Computed values

compound; symmetry; case; method; remark; result; measured
TaNb3P3N; Pm; -; PET-OMat-S (machine-learned potential); -; "transverse sound velocity vt of the polycrystalline aggregate 3.848 km/s; elastic-constant Debye temperature TD 517.6 K"; -
PbHgSe2; R3m; 2D sheet, 2-layer-thick film; r2SCAN+D3(BJ); doubtful; conduction band minimum below the vacuum level 5.73 eV; -
CdNiTi2O6; R3; -; PW91; -; largest single-site spin moment (m_max) 1.549 μ_B; -
rock-salt PbTe; Fm-3m; -; GGA-PBEsol; -; a-axis lattice constant 6.433 Å; a = 6.452 Å (cubic, 298 K)
m-ZrO2(010) surface; -; film thickness 5.2 Å; GGA-PBE; doubtful: it includes the strain energy of another functional's geometry; surface energy γ 2.18 J/m^2; ZrO2 (monoclinic, P21/c): mean surface energy 2.9 J/m² (surface enthalpy, hydrated surface, averaged over facets, calorimetry on nanoparticles)
CoNiGeSi(001) surface; P21/m; film thickness 5.8 Å; GGA-PBEsol; -; surface energy γ 1.94 J/m^2; -
Pt2Al3(0001) surface; P-3m1; film thickness 10.5 Å; GGA-PBE; -; DOS near EF (about ±0.2 eV) 0.186 states/eV per atom; -
lacunar spinel V4GaS8(001) surface; F-43m; film thickness 4.8 Å; CHGNet 0.3.0 (machine-learned potential); -; surface energy γ 0.15 J/m^2; -